Simulation summary

When KNaYScSe4 in P2/m is calculated with r2SCAN, the hole effective mass (harmonic mean over directions) is 0.440 m_e.
We ran rigid-ion Morse (force field) on Mg3ZnO4 in P4/nmm ((001) biaxial strain, ε = -1.5%) and found that its volume is 9.2 Å3/atom.